DFT results

With r2SCAN meta-GGA, we obtain for AlB2-type DyGa2 a bulk modulus of 84 GPa.

With r2SCAN meta-GGA, we obtain for Zr2AgIn in P4/mmm a bulk modulus of 106 GPa.

With r2SCAN meta-GGA, we obtain for CaCuIn2 in Cmcm a bulk modulus of 58 GPa.

With r2SCAN+rVV10, we obtain for RhSb7Te16F48 in P1 a bulk modulus of 20 GPa.

With r2SCAN+rVV10, we obtain for CsBiCl4 in Cmc21 a bulk modulus of 15 GPa.

With r2SCAN meta-GGA, we obtain for In2TeS2 in I4_1md a bulk modulus of 19 GPa.

Calculations on Ca2Zn15Ga2 in R-3m with r2SCAN meta-GGA yield a bulk modulus of 79 GPa.

Calculations on Bi6Cr2O15 in Ccc2 with r2SCAN+rVV10 yield a bulk modulus of 44 GPa.

Calculations on Ba7Al4Sb9 in Pmmn with r2SCAN+rVV10 yield a bulk modulus of 35 GPa.

Calculations on CaAl2Sb2O7 in R32 with r2SCAN+rVV10 yield a bulk modulus of 71 GPa.

With r2SCAN meta-GGA, we obtain for Sr4Os6O19 in I23 a bulk modulus of 135 GPa.

Calculations on CsPd2Te3 in P-3m1 with r2SCAN meta-GGA yield a bulk modulus of 19 GPa.

With r2SCAN+rVV10, we obtain for Ba2PtCu in R3m a bulk modulus of 21 GPa.

Calculations on ZnV3O8 in Iba2 with r2SCAN+U yield a bulk modulus of 121 GPa.

With r2SCAN meta-GGA, we obtain for Er2GaS in Cmcm a bulk modulus of 90 GPa.

Calculations on ZrMnSi2 in Immm with r2SCAN meta-GGA yield a bulk modulus of 134 GPa.